Computed values

We ran HSE06 on tetragonal SrPtAgGe₂ (space group #119) and found that its density of electronic states g(E) within roughly 0.2 eV on either side of the Fermi level is 0.383 states/eV per atom, its GH is 36.23 GPa, its VRH Young's modulus is 95.01 GPa, its stiffness matrix element C11 is 143.9 GPa, its stiffness matrix element C12 is 38.65 GPa and its stiffness matrix element C13 is 65.30 GPa.
When VMo7 (space group P4/mmm) is calculated with r²SCAN, the lattice constant a is 4.423 angstrom, the c-axis length is 6.269 angstrom, the density ρ is 9.783 g/cm^3 and the average nearest-neighbour interatomic distance is 2.707 angstrom.